{"formula": "C at the Ir/TiN coincidence phase boundary with (111) planes facing each other and N-terminated TiN", "case": "1 solute per 1.02 nm², 16:13 surface unit cell match, twist angle 13.9°, TiN strain 0.8% and 0.8%", "xc": "PBEsol", "remark": "not checked against measurements; an idealized interface, with no sites tried inside the TiN", "E_seg at the most stable segregation site, relative to an interstitial site in bulk Ir (negative if bound) [eV]": -1.83}